First-principles data

At the PBE level, wurtzite BP (P63mc) shows a crystal density of 2.954 g cm⁻³, a nearest-neighbor distance averaged over all atoms of 1.963 Å, a length of lattice vector a of 3.198 Å, a unit-cell parameter c of 5.303 Å and an average P-site bond length (4 nearest neighbors) of 1.969 Å. In the lab, BP (F-43m) shows a density of 2.9 g/cm³. According to SCAN, HBr (I4mm, no. 107) has a calculated Eg (direct) of 4.732 eV. According to GLLB-SC, AlN (P63/mmc, no. 194) has a hole effective mass (harmonic mean over directions) of 2.377 m_0. At the LDA level, CuBe3 (C2/m, no. 12) (biaxial ε∥ = -2%, (010) plane) shows a calculated energy gap of 0.00 eV. At the PBEsol level, Ca2BiTaO6 (I4/m) shows a calculated Eg (direct) of 2.584 eV. According to BLYP, Ga4ZnMgO8 (F-43m, no. 216) (remark: doubtful: it includes the strain energy of another functional's geometry) has a formation energy of -2.04 eV per atom. At the PBEsol level, SnZrPb2O6 (Pmm2, no. 25) shows a formation energy of -2.03 eV per atom. According to PBE, MnCaTe2 (C2/m, no. 12) (under uniaxial strain of -1.5% in the [010] direction) has a length of lattice vector a of 7.541 Å, a cell length b of 4.242 Å, a unit-cell parameter c of 7.518 Å, a crystal density of 5.131 g cm⁻³, a nearest-neighbor distance averaged over all atoms of 2.979 Å and a shortest Mn–X distance (X in the first shell) of 2.917 Å.